Q: What does r2SCAN give for a Zn atom (bonded to 4 O at 1.87 to 2.10 Å) in amorphous InGaZnO4 (cooled at 3 K/ps) (defect-free, quenched sample 1) (remark: such values missed their lab check; a learned potential made the glass)?
A: The ⁶⁷Zn quadrupole coupling constant (C_Q) is 24.2 MHz and the η (EFG) is 0.67.